SnS-structured monolayer SnTe, at +4% strain along the armchair axis with the other axis held, uniform polarization reversal at fixed lattice / DFT (r2SCAN) (remark: not checked against measurements) / energy barrier for polarization reversal 97.71 meV per 4-atom cell
SnS-structured monolayer GeS, biaxial strain ε = -4%, uniform polarization switching, fixed cell / DFT (LDA) (remark: not checked against measurements) / energy barrier for polarization reversal 24.25 meV per 4-atom cell